Computed values

MoHfN₂ (P6̄m2, no. 187) by PET-MAD-S 1.6 (machine-learned potential) -> Hill-averaged shear modulus G_H 24.92 GPa, Young's modulus E in the Hill approximation 71.83 GPa, C11 286.3 GPa, C12 268.3 GPa, C13 85.09 GPa, C33 391.6 GPa
(010) SrLiAs surface (Pnma, no. 62), t_film = 4.5 Å by DFT-PBEsol -> surface energy σ 0.77 J/m2
VWS₃Te (P3m1, no. 156), As substitutional on S (site 5 of 6), site fraction 1/18 by rMS-RPBEl (remark: doubtful: it includes the strain energy of another functional's geometry) -> energy of substitution 1.16 eV
IrTiGe (P6̄2c, no. 190), neutral vacancy on the Ti sublattice, 36-atom simulation cell by DFT-r2SCAN -> density of states within about 0.4 eV of the Fermi energy 0.456 states/eV per atom
(001) Ni₂Ir surface (I4/mmm, no. 139), t_film = 10.3 Å by rVV10 -> density of states within about 0.2 eV of the Fermi energy 1.715 states/eV per atom
Sn₂BaO₃ (Pca2₁, no. 29), neutral vacancy on the O sublattice (site 2 of 3), 24-atom supercell, referenced to the pure elements by MACE-MPA-0 (machine-learned potential) -> E_f 4.04 eV
Sc2ZrIr9 (P4/mmm), neutral Ir-on-Sc antisite, 24-atom cell, from the pure elements by r²SCAN+D3(BJ)+SOC (remark: doubtful: it includes the strain energy of another functional's geometry) -> E_f 2.41 eV
Pt₃IrZr₂Si₄ (P4̄m2, no. 115), neutral interstitial Si, 40-atom simulation cell by DFT-HSE06 -> density of states within about 0.4 eV of the Fermi energy 0.193 states/eV per atom
SnPd₂Sc₂ (P4/mbm, no. 127) by DFT-PBEsol -> lowest zone-center optical phonon frequency (negative if imaginary) 74.41 cm^-1
PtCaN (P4₂/mmc, no. 131), neutral vacancy on the Ca sublattice, 24-atom simulation cell by DFT-HSE06 (remark: doubtful) -> density of states within about 0.4 eV of the Fermi energy 0.261 states/eV per atom
Lu₅Si₃O (Fmmm, no. 69), neutral vacancy on the Lu sublattice (17-fold site), 36-atom supercell, referenced to the pure elements by OFR2 (remark: doubtful: it includes the strain energy of another functional's geometry) -> E_f 2.33 eV
TaPdF₆, Cl substitutional on F (site 1 of 2) in a sheet, site fraction 1/24 by vdW-DF3-opt1 (remark: doubtful: it includes the strain energy of another functional's geometry) -> energy of substitution 1.71 eV